GGA-PBE run on CsLiPtSe3 (C2/m) finished: magnetic moment = 0.00 μB per atom
r2SCAN+U run on Li2CoW2O8 (P-1) finished: heat of formation = -2.19 eV/atom